We ran r2SCAN on Mo (space group No. 229) (hydrostatic tensile loading) (remark: past the first instability in r2SCAN) and found that its Mo–Mo bond length (most elongated bond, mean linear strain ε = 6%) is 2.893 Å, its Mo–Mo bond length (most elongated bond, mean linear strain ε = 8%) is 2.948 Å, its Mo–Mo bond length (most elongated bond, mean linear strain ε = 10%) is 3.002 Å, its Mo–Mo bond length (most elongated bond, mean linear strain ε = 12%) is 3.057 Å, its Mo–Mo bond length (most elongated bond, mean linear strain ε = 14%) is 3.111 Å and its Mo–Mo bond length (most elongated bond, mean linear strain ε = 16%) is 3.166 Å.